First-principles data

Crystal; Symmetry; Method; Result
Pt4Hf2Se8TeS3; P1, #1; rev-vdW-DF2; average distance between S and its 3 nearest neighbours 2.458 Å
Ta4Te3S5; Pm, #6; rev-vdW-DF2; "average distance between S and its 3 nearest neighbours 2.467 Å; average distance between Te and its 3 nearest neighbours 2.820 Å"
PtSn2S6; C2/m, #12; HSE06+D3; average distance between S and its 3 nearest neighbours 2.493 Å
NbHfSeSTe2; P1, #1; r2SCAN+D3(BJ); average distance between S and its 3 nearest neighbours 2.490 Å